First-principles data

Formula	Case	Functional	Result
gas-phase reaction InF2(OH) → InF2 + OH	-	PBE0-D3(BJ)	length of the In-O bond to the dissociating ligand before dissociation 1.956 angstrom; total Wiberg-Mayer bond order to the leaving ligand 0.86; relaxed force constant of the dissociating bond 333 N/m; Σq_Bader over the atoms of the leaving ligand, reactant state -0.57 e; vertical electronic dissociation energy (unrelaxed fragments) 330 kJ/mol
gas-phase reaction InCl2(dmae) → InCl2 + dmae	dmae: 2-dimethylaminoethoxo	PBE0-D3(BJ)	length of the In-O bond to the dissociating ligand before dissociation 2.012 angstrom; length of the In-N bond to the dissociating ligand before dissociation 2.297 angstrom; total Wiberg-Mayer bond order to the leaving ligand 1.02; Σq_Bader over the atoms of the leaving ligand, reactant state -0.50 e; vertical electronic dissociation energy (unrelaxed fragments) 402 kJ/mol